Computed values

InAl3As4 in P-43m, Li on In's site, an ordered alloy by HSE06 (remark: not converged with the cell's size; may be too deep) → zero-phonon line energy E_ZPL for capture of an electron by the defect with charge -1 1.59 eV, E_rel (e⁻ capture at q = -1) 0.43 eV, mean phonon energy of the q → q − 1 electron-capture transition with q = -1 32 meV, lower bound on the electron–phonon coupling strength (Huang–Rhys S) for electron capture at defect charge -1 13.6, classical barrier for nonradiative electron capture in the -1 charge state 0.77 eV, PL peak position for radiative electron capture by the -1 charge state 1.16 eV